| crystal | space group | system | method | result |
|---|---|---|---|---|
| orthorhombic FePd2Se2 | Ibam | -2.4% uniaxial strain along [010] | PBEsol | distance from iron to the furthest atom in its first coordination sphere 2.802 Å; strain averaged over the two transverse directions 0.788 % |
| monoclinic C5FeO5 | C2/c | at 6 GPa | HSE06+D3 | distance from iron to the furthest atom in its first coordination sphere 1.779 Å; relative volume change -23.10 % |
| monoclinic Fe5Co2 | C2/m | -1.5% uniaxial strain along [010] | PBEsol | distance from iron to the furthest atom in its first coordination sphere 2.432 Å; strain averaged over the two transverse directions 0.522 % |
| monoclinic Y4FeRuCo2 | Pm | -0.75% biaxial strain in the (010) plane | PBEsol | distance from iron to the furthest atom in its first coordination sphere 2.208 Å; lattice strain perpendicular to the (010) planes 0.749 % |
| NaFeF3 | Cmcm | +1% uniaxial strain along [010] | PBEsol | distance from iron to the furthest atom in its first coordination sphere 2.091 Å; strain averaged over the two transverse directions -0.380 % |
| orthorhombic FeB4 | Pnnm | +3% uniaxial strain along [010] | r2SCAN | distance from iron to the furthest atom in its first coordination sphere 2.216 Å; strain averaged over the two transverse directions -0.758 % |
| orthorhombic Fe7Pt | Cmmm | +1% biaxial strain in the (010) plane | PBEsol | distance from iron to the furthest atom in its first coordination sphere 3.008 Å; lattice strain perpendicular to the (010) planes -0.739 % |